Relaxed structures from a DFT study of a neutral Bi atom on Si's site in clean Si(001)-2×1, with its top two layers of Ge

They can include metastable forms and reference structures, such as a clean host or a free molecule. Learned potentials proposed many of the starting structures, and made any amorphous part.

A slab (BiGe32H32Si191, net moment 1 μB), relaxed in r2SCAN+rVV10 with the first 64 atoms held:
256
Lattice="15.3748 0 0 0 15.3748 0 0 0 32.5" pbc="T T F"
H 1.133 1.922 6
H 2.711 1.922 6
H 4.977 1.922 6
H 6.554 1.922 6
H 8.82 1.922 6
H 10.398 1.922 6
H 12.664 1.922 6
H 14.242 1.922 6
H 1.133 5.766 6
H 2.711 5.766 6
H 4.977 5.766 6
H 6.554 5.766 6
H 8.82 5.766 6
H 10.398 5.766 6
H 12.664 5.766 6
H 14.242 5.766 6
H 1.133 9.609 6
H 2.711 9.609 6
H 4.977 9.609 6
H 6.554 9.609 6
H 8.82 9.609 6
H 10.398 9.609 6
H 12.664 9.609 6
H 14.242 9.609 6
H 1.133 13.453 6
H 2.711 13.453 6
H 4.977 13.453 6
H 6.554 13.453 6
H 8.82 13.453 6
H 10.398 13.453 6
H 12.664 13.453 6
H 14.242 13.453 6
Si 0 1.922 6.968
Si 3.844 1.922 6.968
Si 7.687 1.922 6.968
Si 11.531 1.922 6.968
Si 0 5.766 6.968
Si 3.844 5.766 6.968
Si 7.687 5.766 6.968
Si 11.531 5.766 6.968
Si 0 9.609 6.968
Si 3.844 9.609 6.968
Si 7.687 9.609 6.968
Si 11.531 9.609 6.968
Si 0 13.453 6.968
Si 3.844 13.453 6.968
Si 7.687 13.453 6.968
Si 11.531 13.453 6.968
Si 0 0 8.327
Si 3.844 0 8.327
Si 7.687 0 8.327
Si 11.531 0 8.327
Si 0 3.844 8.327
Si 3.844 3.844 8.327
Si 7.687 3.844 8.327
Si 11.531 3.844 8.327
Si 0 7.687 8.327
Si 3.844 7.687 8.327
Si 7.687 7.687 8.327
Si 11.531 7.687 8.327
Si 0 11.531 8.327
Si 3.844 11.531 8.327
Si 7.687 11.531 8.327
Si 11.531 11.531 8.327
Si 1.922 0 9.682
Si 5.766 0 9.686
Si 9.609 0 9.682
Si 13.453 0.001 9.686
Si 1.922 3.844 9.682
Si 5.765 3.844 9.686
Si 9.609 3.844 9.682
Si 13.453 3.844 9.687
Si 1.922 7.687 9.682
Si 5.766 7.687 9.686
Si 9.609 7.687 9.682
Si 13.453 7.687 9.687
Si 1.922 11.531 9.682
Si 5.765 11.531 9.686
Si 9.609 11.531 9.682
Si 13.453 11.53 9.686
Si 1.922 1.922 11.039
Si 5.766 1.922 11.046
Si 9.61 1.922 11.038
Si 13.453 1.923 11.048
Si 1.921 5.766 11.04
Si 5.765 5.766 11.047
Si 9.61 5.766 11.039
Si 13.453 5.766 11.048
Si 1.921 9.609 11.039
Si 5.765 9.609 11.046
Si 9.61 9.609 11.038
Si 13.453 9.609 11.048
Si 1.922 13.453 11.039
Si 5.765 13.453 11.046
Si 9.61 13.453 11.039
Si 13.453 13.453 11.043
Si 0.005 1.922 12.403
Si 3.839 1.922 12.401
Si 7.693 1.921 12.4
Si 11.526 1.922 12.402
Si 0.004 5.765 12.403
Si 3.839 5.767 12.402
Si 7.692 5.765 12.402
Si 11.526 5.767 12.403
Si 0.005 9.609 12.402
Si 3.839 9.61 12.401
Si 7.692 9.609 12.4
Si 11.526 9.609 12.402
Si 0.002 13.451 12.399
Si 3.84 13.454 12.402
Si 7.692 13.451 12.4
Si 11.529 13.454 12.399
Si 3.835 0.001 13.761
Si 7.694 -0.001 13.758
Si 11.526 0 13.76
Si 0.01 3.844 13.763
Si 3.838 3.844 13.76
Si 7.698 3.843 13.76
Si 11.525 3.845 13.761
Si 0.005 7.687 13.762
Si 3.833 7.689 13.761
Si 7.693 7.688 13.759
Si 11.522 7.688 13.763
Si 0.007 11.531 13.76
Si 3.838 11.531 13.76
Si 7.696 11.529 13.76
Si 11.526 11.533 13.758
Si 0.004 15.372 13.758
Si 5.766 -0.001 15.102
Si 13.453 0.002 15.107
Si 1.926 3.844 15.137
Si 5.769 3.841 15.102
Si 9.611 3.844 15.137
Si 13.454 3.844 15.106
Si 1.919 7.688 15.138
Si 5.763 7.691 15.102
Si 9.605 7.689 15.137
Si 13.45 7.689 15.107
Si 1.923 11.534 15.132
Si 5.767 11.53 15.105
Si 9.612 11.534 15.131
Si 13.453 11.528 15.105
Si 1.917 15.37 15.131
Si 9.609 15.37 15.13
Si 5.764 5.767 16.449
Si 1.915 1.915 16.494
Si 5.768 1.92 16.456
Si 9.618 1.916 16.494
Si 13.457 1.925 16.462
Si 1.921 5.766 16.505
Si 9.61 5.767 16.504
Si 13.453 5.765 16.457
Si 1.912 9.615 16.497
Si 5.761 9.609 16.461
Si 9.614 9.615 16.497
Si 13.451 9.609 16.464
Si 1.925 13.452 16.502
Si 5.766 13.453 16.456
Si 9.605 13.453 16.502
Si 13.453 13.451 16.454
Si 3.861 1.901 17.825
Si 7.675 1.912 17.829
Si 11.557 1.918 17.84
Si 15.356 1.932 17.847
Si 3.873 5.768 17.836
Si 7.657 5.768 17.836
Si 11.555 5.769 17.841
Si 15.35 5.765 17.842
Si 3.854 9.618 17.833
Si 7.67 9.627 17.832
Si 11.551 9.604 17.847
Si 15.349 9.615 17.846
Si 11.552 13.449 17.832
Si 15.353 13.448 17.834
Si 3.872 13.452 17.841
Si 7.66 13.454 17.843
Si 7.657 0.001 19.204
Si 3.845 3.827 19.167
Si 7.673 3.837 19.184
Si 11.566 3.846 19.193
Si 15.341 3.854 19.217
Si 3.856 7.695 19.192
Si 7.682 7.701 19.18
Si 11.579 7.682 19.214
Si 15.346 7.686 19.196
Si 3.864 11.534 19.203
Si 7.634 11.537 19.213
Si 11.558 11.532 19.195
Si 15.334 11.537 19.209
Si 3.892 15.369 19.21
Si 11.576 15.366 19.195
Si 15.353 15.371 19.184
Si 5.749 3.683 20.534
Si 9.617 3.848 20.494
Si 1.928 3.855 20.51
Si 1.914 7.683 20.504
Si 9.617 7.686 20.502
Si 1.915 11.521 20.501
Si 9.6 11.536 20.484
Si 1.928 15.365 20.48
Si 9.618 15.372 20.483
Si 13.439 3.851 20.638
Si 13.473 7.689 20.643
Si 5.777 7.848 20.552
Si 5.739 11.547 20.647
Si 13.436 11.531 20.631
Si 13.472 15.362 20.614
Si 5.78 15.362 20.653
Si 1.91 1.915 21.803
Si 9.612 1.922 21.81
Si 9.651 5.762 21.843
Si 1.892 9.599 21.829
Si 9.613 9.615 21.818
Si 1.92 13.453 21.827
Si 9.606 13.455 21.825
Si 1.845 5.772 21.854
Si 13.45 1.906 21.979
Si 13.47 5.768 22.03
Si 13.484 9.619 22.014
Si 5.751 13.454 22.034
Si 13.457 13.453 22.01
Si 5.752 1.891 22.055
Si 5.735 9.653 22.059
Bi 5.698 5.759 22.194
Ge 11.486 1.793 23.328
Ge 0.036 2.008 23.327
Ge 11.498 9.515 23.335
Ge 3.738 1.84 23.372
Ge 7.763 2.047 23.361
Ge 0.034 5.675 23.402
Ge 11.517 5.931 23.384
Ge 3.735 9.474 23.379
Ge 0.073 9.656 23.365
Ge 7.755 9.727 23.36
Ge 0.046 13.285 23.368
Ge 7.733 13.298 23.367
Ge 3.779 13.613 23.384
Ge 11.484 13.608 23.359
Ge 7.99 5.605 23.584
Ge 3.44 6.008 23.664
Ge 10.639 3.848 24.234
Ge 2.825 11.555 24.184
Ge 10.562 11.555 24.197
Ge 0.965 15.342 24.195
Ge 8.669 15.351 24.188
Ge 2.684 3.818 24.307
Ge 8.781 7.752 24.304
Ge 0.695 7.683 24.642
Ge 11.031 0.024 25.039
Ge 0.317 3.79 25.035
Ge 0.473 11.482 25.027
Ge 3.326 0.034 25.061
Ge 11.157 7.753 25.067
Ge 8.199 11.517 25.054
Ge 8.304 3.724 25.164
Ge 3.199 7.866 25.251

A slab (BiGe32H32Si191, net moment 1 μB), relaxed in r2SCAN+rVV10 with the first 64 atoms held:
256
Lattice="15.3748 0 0 0 15.3748 0 0 0 32.5" pbc="T T F"
H 1.133 1.922 6
H 2.711 1.922 6
H 4.977 1.922 6
H 6.554 1.922 6
H 8.82 1.922 6
H 10.398 1.922 6
H 12.664 1.922 6
H 14.242 1.922 6
H 1.133 5.766 6
H 2.711 5.766 6
H 4.977 5.766 6
H 6.554 5.766 6
H 8.82 5.766 6
H 10.398 5.766 6
H 12.664 5.766 6
H 14.242 5.766 6
H 1.133 9.609 6
H 2.711 9.609 6
H 4.977 9.609 6
H 6.554 9.609 6
H 8.82 9.609 6
H 10.398 9.609 6
H 12.664 9.609 6
H 14.242 9.609 6
H 1.133 13.453 6
H 2.711 13.453 6
H 4.977 13.453 6
H 6.554 13.453 6
H 8.82 13.453 6
H 10.398 13.453 6
H 12.664 13.453 6
H 14.242 13.453 6
Si 0 1.922 6.968
Si 3.844 1.922 6.968
Si 7.687 1.922 6.968
Si 11.531 1.922 6.968
Si 0 5.766 6.968
Si 3.844 5.766 6.968
Si 7.687 5.766 6.968
Si 11.531 5.766 6.968
Si 0 9.609 6.968
Si 3.844 9.609 6.968
Si 7.687 9.609 6.968
Si 11.531 9.609 6.968
Si 0 13.453 6.968
Si 3.844 13.453 6.968
Si 7.687 13.453 6.968
Si 11.531 13.453 6.968
Si 0 0 8.327
Si 3.844 0 8.327
Si 7.687 0 8.327
Si 11.531 0 8.327
Si 0 3.844 8.327
Si 3.844 3.844 8.327
Si 7.687 3.844 8.327
Si 11.531 3.844 8.327
Si 0 7.687 8.327
Si 3.844 7.687 8.327
Si 7.687 7.687 8.327
Si 11.531 7.687 8.327
Si 0 11.531 8.327
Si 3.844 11.531 8.327
Si 7.687 11.531 8.327
Si 11.531 11.531 8.327
Si 1.922 0 9.682
Si 5.765 0 9.686
Si 9.609 0 9.682
Si 13.453 0.001 9.686
Si 1.922 3.844 9.682
Si 5.766 3.844 9.686
Si 9.609 3.844 9.682
Si 13.453 3.844 9.687
Si 1.922 7.687 9.682
Si 5.765 7.687 9.686
Si 9.609 7.687 9.682
Si 13.453 7.687 9.687
Si 1.922 11.531 9.682
Si 5.766 11.531 9.686
Si 9.609 11.531 9.682
Si 13.453 11.53 9.686
Si 1.921 1.922 11.039
Si 5.765 1.922 11.046
Si 9.61 1.922 11.038
Si 13.453 1.922 11.048
Si 1.921 5.765 11.039
Si 5.765 5.765 11.047
Si 9.61 5.765 11.039
Si 13.453 5.765 11.047
Si 1.921 9.609 11.039
Si 5.766 9.609 11.047
Si 9.61 9.609 11.038
Si 13.453 9.608 11.048
Si 1.922 13.453 11.039
Si 5.766 13.453 11.046
Si 9.61 13.453 11.039
Si 13.453 13.453 11.043
Si 0.005 1.922 12.402
Si 3.839 1.922 12.401
Si 7.692 1.921 12.4
Si 11.525 1.922 12.402
Si 0.004 5.765 12.402
Si 3.839 5.765 12.402
Si 7.692 5.765 12.401
Si 11.526 5.765 12.402
Si 0.005 9.608 12.403
Si 3.839 9.61 12.401
Si 7.693 9.609 12.401
Si 11.526 9.609 12.402
Si 0.002 13.454 12.399
Si 3.84 13.453 12.401
Si 7.692 13.454 12.4
Si 11.529 13.453 12.399
Si 0.007 -0.001 13.76
Si 3.838 0 13.76
Si 7.696 0.001 13.76
Si 11.526 -0.001 13.758
Si 0.005 3.844 13.762
Si 3.832 3.843 13.761
Si 7.693 3.843 13.759
Si 11.522 3.844 13.763
Si 0.01 7.686 13.763
Si 3.838 7.688 13.76
Si 7.698 7.687 13.76
Si 11.526 7.687 13.762
Si 0.003 11.533 13.758
Si 3.835 11.531 13.761
Si 7.694 11.532 13.758
Si 11.526 11.532 13.76
Si 5.767 0 15.105
Si 13.453 0.002 15.105
Si 1.918 3.843 15.138
Si 5.763 3.841 15.102
Si 9.605 3.842 15.137
Si 13.451 3.843 15.107
Si 1.926 7.687 15.137
Si 5.768 7.689 15.102
Si 9.612 7.687 15.137
Si 13.455 7.687 15.106
Si 1.916 11.536 15.131
Si 5.766 11.532 15.102
Si 9.609 11.536 15.13
Si 13.453 11.53 15.107
Si 1.923 15.371 15.131
Si 9.612 15.372 15.131
Si 1.912 1.916 16.497
Si 5.761 1.922 16.459
Si 9.614 1.916 16.497
Si 13.451 1.922 16.462
Si 1.921 5.765 16.505
Si 5.765 5.764 16.451
Si 9.61 5.764 16.505
Si 13.454 5.766 16.459
Si 1.915 9.616 16.494
Si 5.768 9.611 16.455
Si 9.618 9.615 16.494
Si 13.458 9.606 16.461
Si 1.924 13.454 16.502
Si 5.766 13.452 16.457
Si 9.605 13.454 16.502
Si 13.453 13.455 16.456
Si 3.854 1.912 17.832
Si 7.669 1.905 17.83
Si 11.551 1.926 17.845
Si 15.349 1.917 17.845
Si 3.873 5.761 17.837
Si 7.658 5.764 17.837
Si 11.555 5.761 17.842
Si 15.351 5.767 17.843
Si 3.861 9.629 17.824
Si 7.675 9.62 17.828
Si 11.557 9.612 17.84
Si 15.356 9.601 17.847
Si 3.871 13.452 17.841
Si 7.66 13.453 17.844
Si 11.551 13.456 17.833
Si 15.353 13.46 17.835
Si 11.558 0 19.196
Si 3.855 3.833 19.193
Si 7.682 3.83 19.18
Si 11.58 3.847 19.214
Si 15.348 3.844 19.197
Si 3.844 7.704 19.166
Si 7.673 7.696 19.184
Si 11.566 7.685 19.193
Si 15.341 7.679 19.217
Si 3.892 11.534 19.209
Si 7.657 11.53 19.204
Si 11.576 11.538 19.195
Si 15.353 11.536 19.184
Si 3.864 15.371 19.202
Si 7.634 15.37 19.213
Si 15.334 15.371 19.209
Si 1.917 0.01 20.5
Si 1.915 3.846 20.507
Si 9.618 3.842 20.501
Si 1.928 7.675 20.511
Si 9.616 7.685 20.493
Si 5.748 7.85 20.533
Si 1.928 11.539 20.481
Si 9.619 11.533 20.482
Si 9.6 15.372 20.484
Si 13.436 0 20.631
Si 5.778 3.683 20.552
Si 13.474 3.842 20.642
Si 13.439 7.682 20.638
Si 13.473 11.546 20.614
Si 5.739 15.359 20.646
Si 5.781 11.544 20.652
Si 1.891 1.93 21.833
Si 9.614 1.916 21.823
Si 9.65 5.768 21.837
Si 1.91 9.616 21.806
Si 9.612 9.61 21.814
Si 1.92 13.453 21.824
Si 9.606 13.451 21.821
Si 1.845 5.757 21.855
Si 13.485 1.913 22.015
Si 13.471 5.764 22.027
Si 13.452 9.627 21.981
Si 5.749 13.452 22.032
Si 13.457 13.454 22.01
Si 5.734 1.877 22.059
Si 5.752 9.64 22.056
Bi 5.695 5.774 22.19
Ge 11.502 2.026 23.34
Ge 0.035 9.517 23.332
Ge 11.489 9.75 23.333
Ge 7.752 1.792 23.364
Ge 0.07 1.866 23.37
Ge 3.736 2.064 23.381
Ge 11.516 5.609 23.377
Ge 0.032 5.853 23.403
Ge 7.761 9.474 23.365
Ge 3.739 9.699 23.376
Ge 3.777 13.299 23.382
Ge 11.481 13.308 23.355
Ge 0.049 13.616 23.366
Ge 7.734 13.597 23.361
Ge 7.989 5.912 23.576
Ge 3.441 5.532 23.664
Ge 10.636 7.692 24.223
Ge 8.667 11.545 24.19
Ge 0.964 11.559 24.197
Ge 2.828 15.358 24.184
Ge 10.562 15.36 24.198
Ge 8.78 3.767 24.304
Ge 2.687 7.722 24.309
Ge 0.694 3.843 24.635
Ge 0.475 0.041 25.031
Ge 0.318 7.735 25.039
Ge 11.031 11.519 25.041
Ge 8.197 0 25.053
Ge 11.157 3.791 25.067
Ge 3.326 11.506 25.062
Ge 8.302 7.791 25.161
Ge 3.196 3.673 25.254

A slab (BiGe32H32Si191, net moment 1 μB), relaxed in r2SCAN+rVV10 with the first 64 atoms held:
256
Lattice="15.3748 0 0 0 15.3748 0 0 0 32.5" pbc="T T F"
H 1.133 1.922 6
H 2.711 1.922 6
H 4.977 1.922 6
H 6.554 1.922 6
H 8.82 1.922 6
H 10.398 1.922 6
H 12.664 1.922 6
H 14.242 1.922 6
H 1.133 5.766 6
H 2.711 5.766 6
H 4.977 5.766 6
H 6.554 5.766 6
H 8.82 5.766 6
H 10.398 5.766 6
H 12.664 5.766 6
H 14.242 5.766 6
H 1.133 9.609 6
H 2.711 9.609 6
H 4.977 9.609 6
H 6.554 9.609 6
H 8.82 9.609 6
H 10.398 9.609 6
H 12.664 9.609 6
H 14.242 9.609 6
H 1.133 13.453 6
H 2.711 13.453 6
H 4.977 13.453 6
H 6.554 13.453 6
H 8.82 13.453 6
H 10.398 13.453 6
H 12.664 13.453 6
H 14.242 13.453 6
Si 0 1.922 6.968
Si 3.844 1.922 6.968
Si 7.687 1.922 6.968
Si 11.531 1.922 6.968
Si 0 5.766 6.968
Si 3.844 5.766 6.968
Si 7.687 5.766 6.968
Si 11.531 5.766 6.968
Si 0 9.609 6.968
Si 3.844 9.609 6.968
Si 7.687 9.609 6.968
Si 11.531 9.609 6.968
Si 0 13.453 6.968
Si 3.844 13.453 6.968
Si 7.687 13.453 6.968
Si 11.531 13.453 6.968
Si 0 0 8.327
Si 3.844 0 8.327
Si 7.687 0 8.327
Si 11.531 0 8.327
Si 0 3.844 8.327
Si 3.844 3.844 8.327
Si 7.687 3.844 8.327
Si 11.531 3.844 8.327
Si 0 7.687 8.327
Si 3.844 7.687 8.327
Si 7.687 7.687 8.327
Si 11.531 7.687 8.327
Si 0 11.531 8.327
Si 3.844 11.531 8.327
Si 7.687 11.531 8.327
Si 11.531 11.531 8.327
Si 1.922 0.002 9.68
Si 5.765 0 9.687
Si 9.609 0 9.682
Si 13.453 0 9.687
Si 1.922 3.844 9.681
Si 5.765 3.844 9.687
Si 9.609 3.844 9.682
Si 13.453 3.844 9.687
Si 1.922 7.687 9.681
Si 5.766 7.687 9.687
Si 9.609 7.687 9.682
Si 13.453 7.687 9.687
Si 1.922 11.53 9.681
Si 5.765 11.531 9.687
Si 9.609 11.531 9.682
Si 13.453 11.531 9.687
Si 1.922 1.923 11.037
Si 5.765 1.922 11.048
Si 9.61 1.922 11.038
Si 13.454 1.922 11.048
Si 1.921 5.765 11.038
Si 5.765 5.765 11.048
Si 9.61 5.765 11.038
Si 13.454 5.765 11.048
Si 1.921 9.608 11.037
Si 5.765 9.609 11.048
Si 9.61 9.609 11.039
Si 13.454 9.609 11.048
Si 1.921 13.454 11.033
Si 5.764 13.453 11.049
Si 9.61 13.453 11.037
Si 13.454 13.453 11.048
Si 0.007 1.922 12.402
Si 3.837 1.922 12.401
Si 7.693 1.921 12.401
Si 11.527 1.922 12.401
Si 0.007 5.764 12.403
Si 3.837 5.765 12.402
Si 7.693 5.765 12.402
Si 11.526 5.766 12.402
Si 0.007 9.608 12.402
Si 3.836 9.608 12.401
Si 7.692 9.609 12.402
Si 11.527 9.61 12.402
Si 0.009 13.454 12.4
Si 3.832 13.455 12.398
Si 7.693 13.453 12.401
Si 11.526 13.454 12.401
Si 0.011 0.001 13.76
Si 3.827 0 13.759
Si 7.693 -0.001 13.76
Si 11.522 0.001 13.761
Si 0.013 3.843 13.764
Si 3.835 3.843 13.761
Si 7.698 3.842 13.761
Si 11.527 3.843 13.761
Si 0.009 7.686 13.762
Si 3.83 7.686 13.762
Si 7.693 7.687 13.76
Si 11.522 7.688 13.761
Si 0.017 11.532 13.758
Si 3.83 11.533 13.755
Si 7.698 11.531 13.76
Si 11.527 11.533 13.759
Si 1.918 0.002 15.145
Si 9.607 0 15.137
Si 13.455 0 15.098
Si 1.925 3.842 15.144
Si 5.766 3.841 15.1
Si 9.614 3.841 15.136
Si 13.457 3.843 15.104
Si 1.919 7.684 15.144
Si 5.761 7.687 15.101
Si 9.607 7.689 15.135
Si 13.453 7.688 15.102
Si 1.925 11.528 15.144
Si 5.76 11.537 15.09
Si 9.614 11.533 15.136
Si 13.462 11.54 15.095
Si 5.758 15.369 15.095
Si 5.756 1.914 16.445
Si 5.753 9.619 16.438
Si 13.465 9.619 16.442
Si 1.921 1.924 16.517
Si 9.611 1.922 16.506
Si 13.459 1.918 16.453
Si 1.922 5.762 16.512
Si 5.761 5.762 16.452
Si 9.611 5.764 16.499
Si 13.458 5.766 16.456
Si 1.922 9.603 16.514
Si 9.611 9.61 16.502
Si 1.922 13.452 16.508
Si 5.76 13.451 16.451
Si 9.611 13.453 16.505
Si 13.46 13.458 16.453
Si 3.874 1.914 17.848
Si 7.651 1.906 17.825
Si 11.564 1.91 17.836
Si 3.872 5.759 17.847
Si 7.662 5.759 17.828
Si 11.557 5.768 17.835
Si 15.348 5.763 17.849
Si 3.875 9.6 17.846
Si 7.646 9.63 17.814
Si 11.573 9.625 17.821
Si 15.346 9.61 17.847
Si 7.657 13.449 17.831
Si 3.869 13.45 17.843
Si 11.564 13.464 17.834
Si 15.351 13.455 17.844
Si 15.345 1.929 17.853
Si 15.347 0.003 19.205
Si 3.877 3.838 19.207
Si 7.599 3.83 19.181
Si 11.582 3.841 19.186
Si 15.311 3.85 19.223
Si 3.905 7.676 19.212
Si 7.624 7.702 19.152
Si 11.62 7.702 19.177
Si 15.341 7.684 19.207
Si 3.873 11.525 19.198
Si 7.636 11.535 19.2
Si 11.567 11.543 19.187
Si 15.326 11.533 19.206
Si 3.898 15.367 19.211
Si 7.66 15.364 19.193
Si 11.58 15.373 19.215
Si 9.612 7.876 20.337
Si 9.584 3.67 20.379
Si 1.935 0.001 20.486
Si 1.912 3.835 20.482
Si 1.935 7.69 20.478
Si 1.914 11.528 20.483
Si 9.608 11.572 20.465
Si 9.611 15.361 20.487
Si 13.473 0.008 20.649
Si 5.749 11.522 20.638
Si 13.435 11.536 20.636
Si 5.793 15.361 20.641
Si 5.748 3.827 20.665
Si 13.424 3.846 20.679
Si 5.798 7.672 20.656
Si 13.471 7.683 20.669
Si 1.927 1.92 21.828
Si 9.631 1.877 21.839
Si 1.936 5.764 21.798
Si 1.926 9.607 21.821
Si 9.614 9.673 21.792
Si 1.926 13.451 21.814
Si 9.611 13.457 21.832
Bi 9.664 5.795 21.947
Si 5.79 1.896 22.033
Si 13.436 1.918 22.048
Si 5.775 9.6 22.018
Si 13.455 9.619 22.021
Si 5.777 13.438 22.024
Si 13.455 13.456 22.02
Si 5.784 5.749 22.056
Si 13.46 5.768 22.081
Ge 3.779 5.89 23.344
Ge 11.467 9.48 23.338
Ge 7.774 9.671 23.325
Ge 3.803 1.774 23.365
Ge 11.451 1.872 23.373
Ge 7.772 2.025 23.369
Ge 0.055 2.063 23.367
Ge 0.098 5.629 23.351
Ge 3.798 9.465 23.361
Ge 0.059 9.747 23.367
Ge 0.061 13.323 23.356
Ge 7.746 13.271 23.381
Ge 3.792 13.579 23.355
Ge 11.484 13.607 23.371
Ge 7.532 5.531 23.72
Ge 11.7 5.839 23.736
Ge 0.978 0.005 24.198
Ge 2.881 3.829 24.201
Ge 0.991 7.693 24.199
Ge 2.875 11.522 24.195
Ge 10.558 11.545 24.18
Ge 8.696 15.326 24.191
Ge 8.635 7.613 24.265
Ge 10.787 3.802 24.704
Ge 11.049 0.034 25.032
Ge 3.355 7.675 25.045
Ge 0.512 11.537 25.049
Ge 8.202 11.457 25.04
Ge 3.342 15.361 25.048
Ge 0.518 3.848 25.054
Ge 11.013 7.795 25.132
Ge 8.239 3.672 25.201
